Calculated properties

At the EAM (force field) level, FeCoAl$_{2}$ (P4/mmm) (remark: without LO-TO splitting) shows a highest phonon wavenumber at q = 0 (without LO–TO splitting) of 290 cm^-1. At the PET-MAD-S 1.6+D3(BJ) (machine-learned potential) level, C$_{4}$H$_{12}$P$_{10}$S$_{8}$ (P-1) (at 1 GPa) (remark: doubtful: it relaxed to a cell whose proportions differ from the given one's by over 8%; without LO-TO splitting) shows a highest phonon wavenumber at q = 0 (without LO–TO splitting) of 2675 cm^-1.